{"compound": "gas-phase dissociation NtBu⁻ → (CH3)2CN⁻ + CH3", "system": "parent molecule: tert-butylnitrene", "method": "ωB97M-V//ωB97X-D3(BJ)", "remark": "not checked against measurements", "dissociation energy (T = 0 K) [eV]": 0.57}
{"compound": "gas-phase dissociation Rh(C5Me5)(cod)⁺ → Rh(C5Me5)⁺ + cod", "system": "cod: 1,5-cyclooctadiene", "method": "ωB97M-V//ωB97X-D3(BJ)", "remark": "not checked against measurements", "dissociation energy (T = 0 K) [eV]": 3.24}
{"compound": "the gas-phase dissociation Si(O)H(OH)⁺ → SiO(OH)⁺ + H", "method": "ωB97M-V//ωB97X-D3(BJ)", "remark": "not checked against measurements", "dissociation energy (T = 0 K) [eV]": 2.40}
{"compound": "TaCl4(OCH2CF3)⁻(g) → TaCl4(g) + OCH2CF3⁻(g)", "method": "ωB97M-V//ωB97X-D3(BJ)", "remark": "not checked against measurements", "dissociation energy (T = 0 K) [eV]": 4.01}
{"compound": "gas-phase dissociation GaMe(OH)2⁻ → Ga(OH)2⁻ + CH3", "method": "ωB97M-V//ωB97X-D3(BJ)", "remark": "not checked against measurements", "dissociation energy (T = 0 K) [eV]": 1.30}
{"compound": "LaH2(NH2)⁻(g) → LaH2(g) + NH2⁻(g)", "method": "ωB97M-V//ωB97X-D3(BJ)", "remark": "not checked against measurements", "dissociation energy (T = 0 K) [eV]": 4.07}
{"compound": "the gas-phase dissociation GeH3(OSiMe3)⁺ → GeH3⁺ + OSiMe3", "method": "ωB97M-V//ωB97X-D3(BJ)", "remark": "not checked against measurements", "dissociation energy (T = 0 K) [eV]": 3.23}
{"compound": "the gas-phase dissociation SnMe2F2⁺ → SnMe2F⁺ + F", "method": "ωB97M-V//ωB97X-D3(BJ)", "remark": "not checked against measurements", "dissociation energy (T = 0 K) [eV]": 2.11}
{"compound": "I⁺ elimination from FeI(CO)4⁺ in vacuum to yield Fe(CO)4", "method": "ωB97M-V//ωB97X-D3(BJ)", "remark": "not checked against measurements; includes a large, rough spin-orbit shift; a ground state's spin is unsure", "dissociation energy (T = 0 K) [eV]": 4.62}
{"compound": "RhO(OH)2⁻(g) → RhO(OH)(g) + OH⁻(g)", "method": "ωB97M-V//ωB97X-D3(BJ)", "remark": "not checked against measurements; a ground state's spin is unsure", "dissociation energy (T = 0 K) [eV]": 3.36}
{"compound": "the gas-phase dissociation TaMeCl3⁺ → TaCl3⁺ + CH3", "method": "ωB97M-V//ωB97X-D3(BJ)", "remark": "not checked against measurements", "dissociation energy (T = 0 K) [eV]": 3.60}
{"compound": "the gas-phase dissociation AlH(OEt)⁺ → AlH + OEt⁺ (rearranged)", "method": "ωB97M-V//ωB97X-D3(BJ)", "remark": "not checked against measurements", "dissociation energy (T = 0 K) [eV]": 2.87}
{"compound": "the gas-phase dissociation Al(CF3)Cl⁺ (rearranged) → AlCl + CF3⁺", "method": "ωB97M-V//ωB97X-D3(BJ)", "remark": "not checked against measurements", "dissociation energy (T = 0 K) [eV]": 3.74}
{"compound": "gas-phase dissociation Al(iPr)3⁺ → Al(iPr)2 + iPr⁺", "method": "ωB97M-V//ωB97X-D3(BJ)", "remark": "not checked against measurements", "dissociation energy (T = 0 K) [eV]": 2.66}
{"compound": "the gas-phase dissociation c-C4H3F5⁺ → C4H3F4 (SMILES F[C]1CC(F)C1(F)F) + F⁺", "system": "parent molecule: 1,1,2,2,3-pentafluorocyclobutane", "method": "ωB97M-V//ωB97X-D3(BJ)", "remark": "not checked against measurements", "dissociation energy (T = 0 K) [eV]": 12.08}
{"compound": "the gas-phase dissociation AlBr3(SMe2)⁺ → AlBr2(SMe2) + Br⁺", "method": "ωB97M-V//ωB97X-D3(BJ)", "remark": "not checked against measurements", "dissociation energy (T = 0 K) [eV]": 6.82}
{"compound": "Cl⁺ elimination from AlHCl⁺ in vacuum to yield AlH", "method": "ωB97M-V//ωB97X-D3(BJ)", "remark": "not checked against measurements", "dissociation energy (T = 0 K) [eV]": 9.19}
{"compound": "the gas-phase dissociation AlMe(NH2)⁻ → Al(NH2) + CH3⁻", "method": "ωB97M-V//ωB97X-D3(BJ)", "remark": "not checked against measurements", "dissociation energy (T = 0 K) [eV]": 2.46}
{"compound": "gas-phase dissociation nPrSH⁻ (in loosely held pieces) → CH3CH2CH2S⁻ + H", "system": "parent molecule: 1-propanethiol", "method": "ωB97M-V//ωB97X-D3(BJ)", "remark": "not checked against measurements; the ion is at best metastable", "dissociation energy (T = 0 K) [eV]": 1.09}
{"compound": "Mo(O2CH)⁺ → Mo⁺ + O2CH (gas phase)", "method": "ωB97M-V//ωB97X-D3(BJ)", "remark": "not checked against measurements", "dissociation energy (T = 0 K) [eV]": 4.00}
{"compound": "O⁺ elimination from WOBr3⁺ in vacuum to yield WBr3", "method": "ωB97M-V//ωB97X-D3(BJ)", "remark": "not checked against measurements", "dissociation energy (T = 0 K) [eV]": 12.73}
{"compound": "the gas-phase dissociation SiCl3(NH2)⁻ → SiCl3⁻ + NH2", "method": "ωB97M-V//ωB97X-D3(BJ)", "remark": "not checked against measurements", "dissociation energy (T = 0 K) [eV]": 2.02}
{"compound": "gas-phase dissociation C2F5Cl⁻ (much stretched) → CF3CFCl⁻ + F", "system": "parent molecule: chloropentafluoroethane", "method": "ωB97M-V//ωB97X-D3(BJ)", "remark": "not checked against measurements", "dissociation energy (T = 0 K) [eV]": 3.49}
{"compound": "the gas-phase dissociation Hf(NMe2)(OMe)⁺ → Hf(NMe2)⁺ + OCH3", "method": "ωB97M-V//ωB97X-D3(BJ)", "remark": "not checked against measurements", "dissociation energy (T = 0 K) [eV]": 4.97}
{"compound": "gas-phase dissociation InCl2(OSiMe3)⁺ → InCl2⁺ + OSiMe3", "method": "ωB97M-V//ωB97X-D3(BJ)", "remark": "not checked against measurements", "dissociation energy (T = 0 K) [eV]": 2.67}
{"compound": "RuCl2⁻ formation by gas-phase elimination of atomic Br from RuCl2Br⁻", "method": "ωB97M-V//ωB97X-D3(BJ)", "remark": "not checked against measurements", "dissociation energy (T = 0 K) [eV]": 2.85}
{"compound": "gas-phase dissociation Zr(vinyl)(OMe)3⁺ → Zr(OMe)3 + C2H3⁺", "method": "ωB97M-V//ωB97X-D3(BJ)", "remark": "not checked against measurements", "dissociation energy (T = 0 K) [eV]": 3.88}
{"compound": "the gas-phase dissociation MoO2S⁺ → MoOS + O⁺", "method": "ωB97M-V//ωB97X-D3(BJ)", "remark": "not checked against measurements", "dissociation energy (T = 0 K) [eV]": 9.89}
{"compound": "gas-phase dissociation Ru(CO)3(CNMe)⁻ → Ru(CO)3⁻ + CNMe", "system": "CNMe: methyl isocyanide", "method": "ωB97M-V//ωB97X-D3(BJ)", "remark": "not checked against measurements", "dissociation energy (T = 0 K) [eV]": 1.39}
{"compound": "gas-phase dissociation InCl(NMe2)⁻ → In(NMe2)⁻ + Cl", "method": "ωB97M-V//ωB97X-D3(BJ)", "remark": "not checked against measurements", "dissociation energy (T = 0 K) [eV]": 4.88}
{"compound": "gas-phase dissociation BF3(py)⁺ (in loosely held pieces) → BF2(py) + F⁺", "system": "py: pyridine", "method": "ωB97M-V//ωB97X-D3(BJ)", "remark": "not checked against measurements", "dissociation energy (T = 0 K) [eV]": 13.19}
{"compound": "gas-phase dissociation Ag(MeCp)⁻ → Ag⁻ + MeCp", "method": "ωB97M-V//ωB97X-D3(BJ)", "remark": "not checked against measurements", "dissociation energy (T = 0 K) [eV]": 1.55}